Calculated properties

- D022-Ga<sub>3</sub>Ti (I4/mmm, tetragonal): GGA-PBEsol DOS near E<sub>F</sub> (about ±0.2 eV) 0.356 states/eV per atom, ⟨v<sub>F</sub>⟩ 5.561 10⁵ m/s, Drude ħω_p (rms average over x, y and z) 4.644 eV, Drude plasma frequency for light polarized in the basal plane 4.808 eV, free-carrier plasma energy in the c direction 4.298 eV, direction-averaged resistivity scaling figure of merit (ρ<sub>0λ</sub>) 14.27 10⁻¹⁶ Ω m²